With TM, we obtain for Zr3S2Se2Te2 (space group P3m1) (P3m1 order with 33% unlike pairs) a density of states within about 0.4 eV of the Fermi level of 0.283 states/eV per atom.
With CAM-B3LYP, we obtain for MgSn2Se3 (space group C2/m) (Imm2 order) (remark: doubtful: it includes the strain energy of another functional's geometry) an energy relative to the Immm order of 0.019 meV/atom.
With PBEsol, we obtain for Y4Co3Pt (space group P4/mmm) a formation energy of -0.34 eV per atom.
Calculations on C6H4S4 (space group P-1) with MVS (remark: doubtful) yield a hole mass (harmonic mean over directions) of 3.095 m_e.
Calculations on HfTi2W2N5 (space group R3m) with SevenNet-l3i5 (machine-learned potential) (remark: doubtful: it relaxed to a cell whose proportions differ from the given one's by over 8%; without LO-TO splitting) yield a highest zone-center phonon frequency of 602 cm⁻¹.
Calculations on Pt₅Ni₇ (space group P2) with MACE-MPA-0 (machine-learned potential) (remark: without LO-TO splitting) yield a highest zone-center phonon frequency of 240 cm⁻¹.
Calculations on Mn₂FePdNi₂ (space group P3m1) with r2SCAN yield a net magnetic moment of 2.06 μB per atom.
With PBEsol, we obtain for Pr₂O₂Se (space group P3̄m1) a formation energy of -3.06 eV per atom.